Q: What does harmonic transition-state theory on RPBE//rev-vdW-DF2 give for the dissociation of adsorbed Ta(CH3)2NCl2 into adsorbed Ta(CH3)2Cl2 and adsorbed N on the N-terminated (10-11) surface of ε-TaN (remark: a lower path, on which other bonds change too, may exist; the barrier may be too low, as DFT didn't follow the whole path)?
A: The log10(kf/s⁻¹) at 200 °C is -4.4, the log10(kf/s⁻¹) at 300 °C is -1.4, the log10(kf/s⁻¹) at 400 °C is 0.7 and the log10(k_rev/s⁻¹) at 300 °C, per site at unit coverages is 3.6.

Q: What does harmonic transition-state theory on optB88-vdW//rev-vdW-DF2 give for conversion of the ring species cyclo[C(CCH)CCHCHCH]* to cyclo[C(CC)CCHCHCH]* with release of H* onto Al/Co-terminated CoAl(110) (remark: the same calculation in rev-vdW-DF2 missed its lab check on barriers)?
A: The log10(kf/s⁻¹) at 200 °C is 3.2, the log10(kf/s⁻¹) at 300 °C is 5.0, the log10(kf/s⁻¹) at 400 °C is 6.3 and the log10(k_rev/s⁻¹) at 300 °C, per site at unit coverages is 5.2.

Q: What does harmonic transition-state theory on optB88-vdW//rev-vdW-DF2 give for the formation of Mo(NH)* and HF* from Mo(NH)F* and H* on the (001) facet of β-Mo2N terminated by both molybdenum and nitrogen (remark: the same calculation in rev-vdW-DF2 missed its lab check on barriers; the barrier may be far too high, as the path may not begin at the reactant's lowest pose)?
A: The log10(kf/s⁻¹) at 200 °C, per site at unit coverages is -16.1, the log10(kf/s⁻¹) at 300 °C, per site at unit coverages is -10.9 and the log10(kf/s⁻¹) at 400 °C, per site at unit coverages is -7.2.

Q: What does harmonic transition-state theory on optB88-vdW//rev-vdW-DF2 give for dissociation of adsorbed AlHI2 into AlHI* and I* on Al-terminated Al3Ta(110) (remark: the same calculation in rev-vdW-DF2 missed its lab check on barriers)?
A: The log10(kf/s⁻¹) at 200 °C is 7.2, the log10(kf/s⁻¹) at 300 °C is 8.1, the log10(kf/s⁻¹) at 400 °C is 8.8, the log10(k_rev/s⁻¹) at 300 °C, per site at unit coverages is 12.0 and the log10 of the reaction probability per incident gas molecule at 300 °C is 0.0.

Task: estimate the harmonic transition-state theory on r2SCAN+rVV10//rev-vdW-DF2 result for decomposition of adsorbed CHCHCC to adsorbed C2H2 and adsorbed C2 on Al/Rh-terminated RhAl(110) (remark: the same calculation in rev-vdW-DF2 missed its lab check on barriers).
Answer: log10(kf/s⁻¹) at 200 °C -2.4, log10(kf/s⁻¹) at 300 °C 0.2, log10(kf/s⁻¹) at 400 °C 2.1 and log10(k_rev/s⁻¹) at 300 °C, per site at unit coverages -1.6

Task: estimate the harmonic transition-state theory on rev-vdW-DF2 result for the reaction Cu(dmap)2* → Cu(CH3N(CH3)CH2C(CH3)O)(dmap)* + H* on Al-terminated θ-CuAl2(001) precovered with 3.8 CH3 per nm² (1.83 nm² cell, dmap: 1-dimethylamino-2-propoxide) (remark: this method missed its lab check on clean surfaces' barriers; the surface itself rearranges; the layer rearranges into a higher form than its reference, and a lower one may exist; the barrier may be too high, as the path starts above the reactants' lowest state; the search may have missed a lower arrangement of the layer; may be too fast, as any rise to the separated fragments isn't counted).
Answer: log10(kf/s⁻¹) at 200 °C -1.9, log10(kf/s⁻¹) at 300 °C 0.9 and log10(kf/s⁻¹) at 400 °C 2.9

Q: What does harmonic transition-state theory on optB88-vdW//rev-vdW-DF2 give for H transfer from adsorbed CH3CCHC to the Ni/Si-terminated NiSi(010) surface (unit cell with b < a < c) to give CH2CCHC* and H* (remark: the same calculation in rev-vdW-DF2 missed its lab check on barriers)?
A: The log10(kf/s⁻¹) at 200 °C is 2.8, the log10(kf/s⁻¹) at 300 °C is 4.5, the log10(kf/s⁻¹) at 400 °C is 5.8 and the log10(k_rev/s⁻¹) at 300 °C, per site at unit coverages is 6.2.

Q: What does harmonic transition-state theory on optB88-vdW//rev-vdW-DF2 give for Cu(CF3C(O)CC(CF3)O)* → Cu* + CF3C(O)CC(CF3)O* on Cu(111) (remark: the same calculation in rev-vdW-DF2 missed its lab check on barriers)?
A: The log10(kf/s⁻¹) at 200 °C is 10.6, the log10(kf/s⁻¹) at 300 °C is 10.9, the log10(kf/s⁻¹) at 400 °C is 11.1 and the log10(k_rev/s⁻¹) at 300 °C, per site at unit coverages is 12.4.

Q: What does harmonic transition-state theory on rev-vdW-DF2 give for the reaction AlHF* → AlH* + F* on Ru(0001) (remark: this method missed its lab check on barriers)?
A: The log10(kf/s⁻¹) at 200 °C is -8.1, the log10(kf/s⁻¹) at 300 °C is -4.4, the log10(kf/s⁻¹) at 400 °C is -1.8 and the log10(k_rev/s⁻¹) at 300 °C, per site at unit coverages is 11.1.

Task: estimate the harmonic transition-state theory on optB88-vdW//rev-vdW-DF2 result for the reaction Mo(OH)* → Mo* + OH* on Mo(321) (remark: the same calculation in rev-vdW-DF2 missed its lab check on barriers).
Answer: log10(kf/s⁻¹) at 200 °C 8.0, log10(kf/s⁻¹) at 300 °C 8.9, log10(kf/s⁻¹) at 400 °C 9.5 and log10(k_rev/s⁻¹) at 300 °C, per site at unit coverages 6.6

Q: What does harmonic transition-state theory on optB88-vdW//rev-vdW-DF2 give for the reaction AlH3(N(CH3)3)* → AlH3* + N(CH3)3* on W(110) (remark: the same calculation in rev-vdW-DF2 missed its lab check on barriers; the barrier may be too low, as DFT didn't follow the whole path; it probably has a faster way to split)?
A: The log10(kf/s⁻¹) at 200 °C is -1.2, the log10(kf/s⁻¹) at 300 °C is 1.3, the log10(kf/s⁻¹) at 400 °C is 3.1, the log10(k_rev/s⁻¹) at 300 °C, per site at unit coverages is 4.5 and the log10 of the reaction probability per incident gas molecule at 300 °C is 0.0.

Task: estimate the harmonic transition-state theory on optB88-vdW//rev-vdW-DF2 result for the reaction SiH2N(CH3)2* → N(CH3)2* + SiH2* on Si-terminated ZrSi2(021) (axes c < a < b) (remark: the same calculation in rev-vdW-DF2 missed its lab check on barriers).
Answer: log10(kf/s⁻¹) at 200 °C 6.6, log10(kf/s⁻¹) at 300 °C 7.5, log10(kf/s⁻¹) at 400 °C 8.1 and log10(k_rev/s⁻¹) at 300 °C, per site at unit coverages 4.2

Task: estimate the harmonic transition-state theory on RPBE//rev-vdW-DF2 result for the surface reaction SiH3SiH_ads → SiH3_ads + SiH_ads on tetragonal MoSi2(112), Si termination.
Answer: log10(kf/s⁻¹) at 200 °C 5.3, log10(kf/s⁻¹) at 300 °C 6.5 and log10(kf/s⁻¹) at 400 °C 7.3

Task: estimate the harmonic transition-state theory on RPBE//rev-vdW-DF2 result for the reaction acac* + HI* → Hacac* + I* on Ir(111) (Hacac: acetylacetone (enol), acac: acetylacetonate) (remark: the path may rise further; only an estimate, as no saddle converged).
Answer: log10(kf/s⁻¹) at 200 °C, per site at unit coverages 5.5, log10(kf/s⁻¹) at 300 °C, per site at unit coverages 6.7, log10(kf/s⁻¹) at 400 °C, per site at unit coverages 7.6 and log10(k_rev/s⁻¹) at 300 °C, per site at unit coverages -4.0

Task: estimate the harmonic transition-state theory on optB88-vdW//rev-vdW-DF2 result for the loss of one H atom from adsorbed CH3CH2CH2 to the Co(0001) surface, leaving CH3CH2CH* and H* (remark: the same calculation in rev-vdW-DF2 missed its lab check on barriers).
Answer: log10(kf/s⁻¹) at 200 °C 9.1, log10(kf/s⁻¹) at 300 °C 9.9, log10(kf/s⁻¹) at 400 °C 10.4 and log10(k_rev/s⁻¹) at 300 °C, per site at unit coverages 7.6

Q: What does harmonic transition-state theory on RPBE//rev-vdW-DF2 give for the elementary step C5H6* → C5H5* + H* on the Al/Sc-terminated (111) surface of Al3Sc?
A: The log10(kf/s⁻¹) at 200 °C is 10.2, the log10(kf/s⁻¹) at 300 °C is 10.7, the log10(kf/s⁻¹) at 400 °C is 11.1, the log10(k_rev/s⁻¹) at 300 °C, per site at unit coverages is 1.7 and the log10 of the reaction probability per incident gas molecule at 300 °C is -6.4.

Task: estimate the harmonic transition-state theory on r2SCAN+rVV10//rev-vdW-DF2 result for the reaction CH3C* → CH3* + C* on Si-terminated IrSi(011) (axes b < a < c) (remark: the same calculation in rev-vdW-DF2 missed its lab check on barriers).
Answer: log10(kf/s⁻¹) at 200 °C -8.8, log10(kf/s⁻¹) at 300 °C -5.0, log10(kf/s⁻¹) at 400 °C -2.3 and log10(k_rev/s⁻¹) at 300 °C, per site at unit coverages -3.4

Q: What does harmonic transition-state theory on rev-vdW-DF2 give for the PF dissociation step (PF* → F* + P*) on PtSi(011) with Si termination in the b < a < c setting (remark: this method missed its lab check on barriers)?
A: The log10(kf/s⁻¹) at 200 °C is 8.9, the log10(kf/s⁻¹) at 300 °C is 9.5, the log10(kf/s⁻¹) at 400 °C is 9.9 and the log10(k_rev/s⁻¹) at 300 °C, per site at unit coverages is -1.5.

Task: estimate the harmonic transition-state theory on optB88-vdW//rev-vdW-DF2 result for the reaction Pt(CH3C(O)CHC(CH2)O)* → Pt* + CH3C(O)CHC(CH2)O* on Pt(111) (remark: the same calculation in rev-vdW-DF2 missed its lab check on barriers).
Answer: log10(kf/s⁻¹) at 200 °C 3.1, log10(kf/s⁻¹) at 300 °C 5.0, log10(kf/s⁻¹) at 400 °C 6.3 and log10(k_rev/s⁻¹) at 300 °C, per site at unit coverages 9.8

Task: estimate the harmonic transition-state theory on r2SCAN+rVV10//rev-vdW-DF2 result for the surface dissociation step NH2N* + * → NHN* + H* on Hf/N-terminated HfN(100) (remark: the same calculation in rev-vdW-DF2 missed its lab check on barriers; the program warned about an electronic state).
Answer: log10(kf/s⁻¹) at 200 °C 6.3, log10(kf/s⁻¹) at 300 °C 7.5, log10(kf/s⁻¹) at 400 °C 8.4 and log10(k_rev/s⁻¹) at 300 °C, per site at unit coverages -0.3

Q: What does harmonic transition-state theory on r2SCAN+rVV10//rev-vdW-DF2 give for the reaction Al(CH3)2(Cp)* → Al(CH3)2* + (Cp)* on Al-terminated γ-TiAl(110) (remark: the same calculation in rev-vdW-DF2 missed its lab check on barriers; only an estimate, as no saddle converged; the slab's lower magnetic state isn't used; further bonds break past the saddle)?
A: The log10(kf/s⁻¹) at 200 °C is 8.9, the log10(kf/s⁻¹) at 300 °C is 9.6, the log10(kf/s⁻¹) at 400 °C is 10.0, the log10(k_rev/s⁻¹) at 300 °C, per site at unit coverages is 8.1 and the log10 of the reaction probability per incident gas molecule at 300 °C is 0.0.

Task: estimate the harmonic transition-state theory on r2SCAN+rVV10//rev-vdW-DF2 result for the elementary step cyclo-C6* → open-chain C6* over Si-terminated NbSi2(10-12) (chain-C6: a chain of bare carbon atoms, ring-C6: a ring of bare carbon atoms) (remark: the same calculation in rev-vdW-DF2 missed its lab check on barriers; the surface itself rearranges).
Answer: log10(kf/s⁻¹) at 200 °C 8.7, log10(kf/s⁻¹) at 300 °C 9.6, log10(kf/s⁻¹) at 400 °C 10.2 and log₁₀ of the backward rate constant kb (s⁻¹) at 300 °C 1.2

Task: estimate the harmonic transition-state theory on rev-vdW-DF2 result for the reaction CH2OH* → CH2* + OH* on Si/Ti-terminated C54-TiSi2(131) (axes a < b < c) (remark: this method missed its lab check on barriers).
Answer: log10(kf/s⁻¹) at 200 °C 9.1, log10(kf/s⁻¹) at 300 °C 9.8, log10(kf/s⁻¹) at 400 °C 10.3 and log10(k_rev/s⁻¹) at 300 °C, per site at unit coverages -6.2

Q: What does harmonic transition-state theory on optB88-vdW//rev-vdW-DF2 give for the reaction H2O* → OH* + H* on Al-terminated RuAl(100) precovered with 20.5 O per nm² (1.07 nm² cell) (remark: the same calculation in rev-vdW-DF2 missed its lab check on clean surfaces' barriers; the surface itself rearranges; the layer has a lower arrangement that the search missed; the barrier may be too high, as the path starts above the reactants' lowest state; the layer rearranges into a higher form than its reference, and a lower one may exist; may include a further rebuilding of the surface)?
A: The log10(kf/s⁻¹) at 200 °C is -7.3, the log10(kf/s⁻¹) at 300 °C is -3.7 and the log10(kf/s⁻¹) at 400 °C is -1.2.

Q: What does harmonic transition-state theory on r2SCAN+rVV10//rev-vdW-DF2 give for the surface dissociation step C2H2* + * → CHC* + H* on N/Ti-terminated TiN(100) (remark: the same calculation in rev-vdW-DF2 missed its lab check on barriers)?
A: The log10(kf/s⁻¹) at 200 °C is 3.7, the log10(kf/s⁻¹) at 300 °C is 5.6, the log10(kf/s⁻¹) at 400 °C is 7.0, the log10(k_rev/s⁻¹) at 300 °C, per site at unit coverages is 5.5 and the log10 of the reaction probability per incident gas molecule at 300 °C is -4.0.

Task: estimate the harmonic transition-state theory on RPBE//rev-vdW-DF2 result for the reaction Co(iPr-amd)2* → Co(CH3CH(CH3)NC(CH3)NC(CH3)CH3)(iPr-amd)* + H* on Co/Si-terminated CoSi(100) (iPr-amd: N,N'-diisopropylacetamidinate) (remark: close to its periodic image, so may depend on the cell's size; may be bound too weakly, as this method favours another spin).
Answer: log10(kf/s⁻¹) at 200 °C 5.4, log10(kf/s⁻¹) at 300 °C 6.7 and log10(kf/s⁻¹) at 400 °C 7.6

Task: estimate the harmonic transition-state theory on rev-vdW-DF2 result for splitting of chemisorbed WOI3 into adsorbed WI3 and an oxygen adatom on Si-terminated WSi2(112) with the tetragonal structure (remark: this method missed its lab check on barriers; the surface itself rearranges; the saddle has no imaginary mode on a rigid slab).
Answer: log10(kf/s⁻¹) at 200 °C 10.2, log10(kf/s⁻¹) at 300 °C 10.6, log10(kf/s⁻¹) at 400 °C 10.9 and log10(k_rev/s⁻¹) at 300 °C, per site at unit coverages 2.5

Task: estimate the harmonic transition-state theory on r2SCAN+rVV10//rev-vdW-DF2 result for dissociation of adsorbed CH3CCHC(CH2)O into CH3CCHCCH2* and O* on Si-terminated NiSi2(111) (remark: the same calculation in rev-vdW-DF2 missed its lab check on barriers; the barrier may be too low, as DFT didn't follow the whole path).
Answer: log10(kf/s⁻¹) at 200 °C 3.1, log10(kf/s⁻¹) at 300 °C 4.9, log10(kf/s⁻¹) at 400 °C 6.2 and log10(k_rev/s⁻¹) at 300 °C, per site at unit coverages 6.1

Q: What does harmonic transition-state theory on r2SCAN+rVV10//rev-vdW-DF2 give for the reaction RhCp(CO)2* → Rh(cyclo[CCHCHCHCH])(CO)2* + H* on Rh(111) precovered with 5.1 H per nm² (surface cell area 1.57 nm²) (remark: the same calculation in rev-vdW-DF2 missed its lab check on clean surfaces' barriers; the slab's lower magnetic state isn't used; may be too fast, as any rise to the separated fragments isn't counted)?
A: The log10(kf/s⁻¹) at 200 °C is 8.8, the log10(kf/s⁻¹) at 300 °C is 9.4, the log10(kf/s⁻¹) at 400 °C is 9.8 and the log10(reaction probability per collision from the gas) at 300 °C, site blocking by the layer ignored is 0.0.

Q: What does harmonic transition-state theory on RPBE//rev-vdW-DF2 give for dissociation of adsorbed SiH3Br into SiH3* and Br* on Si-terminated Mo3Si(110) (remark: it probably has a faster way to split)?
A: The log10(kf/s⁻¹) at 200 °C is 10.5, the log10(kf/s⁻¹) at 300 °C is 10.9, the log10(kf/s⁻¹) at 400 °C is 11.1, the log10(k_rev/s⁻¹) at 300 °C, per site at unit coverages is 11.0 and the log10 of the reaction probability per incident gas molecule at 300 °C is 0.0.

Task: estimate the harmonic transition-state theory on r2SCAN+rVV10//rev-vdW-DF2 result for the surface reaction SiIN(C(CH3)(NCH3))(CH3)(ads) → SiN(C(CH3)(NCH3))(CH3)(ads) + I(ads) on CoSi2(111) with Si termination (remark: the same calculation in rev-vdW-DF2 missed its lab check on barriers).
Answer: log10(kf/s⁻¹) at 200 °C 5.3, log10(kf/s⁻¹) at 300 °C 6.7, log10(kf/s⁻¹) at 400 °C 7.6 and log10(k_rev/s⁻¹) at 300 °C, per site at unit coverages 0.8

Task: estimate the harmonic transition-state theory on r2SCAN+rVV10//rev-vdW-DF2 result for the reaction TiI4* + AlI3* → AlI4* + TiI3* on the Al-terminated Al3Ti(110) surface (remark: the same calculation in rev-vdW-DF2 missed its lab check on barriers; may include the slab's own magnetism; the program warned about an electronic state; close to its periodic image, so may depend on the cell's size; only an estimate, as no saddle converged; further bonds break past the saddle).
Answer: log10(kf/s⁻¹) at 200 °C, per site at unit coverages -4.5, log10(kf/s⁻¹) at 300 °C, per site at unit coverages -1.4 and log10(kf/s⁻¹) at 400 °C, per site at unit coverages 0.8